Computed values

Calculations on the etch step (*O)2SiF2 + FNO(g) → (*O)SiF3 + *ONO (FNO breaking the Si-O back bond) on SiO₂ (amorphous, F coverage 4.1 nm⁻²) (attack on the 1.61 Å bond of the Si with pre-reaction bonds to F (1.56, 1.58 Å) and O (1.60, 1.61 Å), in a cell of 1.45 nm²) with r2SCAN+rVV10 (remark: one patch of a glass that a learned potential made; one site of one small amorphous model; the surface is metastable, as it has a lower form) yield a length of the new Si-F bond in the product of 1.57 Å and a length of the new O-N bond in the product of 1.66 Å. With r2SCAN+rVV10, we obtain for the etch step (*Si)GeF3 + F2(g) → *SiF + GeF4(g) (F2 breaking the last Ge-Si back bond; once the site has reacted with 2 F2; Ge in place of the reacting Si atom) on Si(100)-(2×1):F with one F on each dimer atom (1.18 nm² slab cell) a length of the new Si-F bond in the product of 1.61 Å.